First-principles data

formula	system	method	remark	share of the conduction band edge on N [%]	spin splitting of the conduction band edge (minority minus majority) [eV]
Si₃Ge (space group P-4m2) in which N replaces 1.04% of the Si atoms (3.8×10²⁰ cm⁻³)	ordered alloy, periodic array of neutral dopants, site next to 4 Si, undoped r2SCAN lattice, site symmetry m, no SOC	r2SCAN	not checked against measurements; another form is close in energy, and other methods may prefer it	0.0	0.006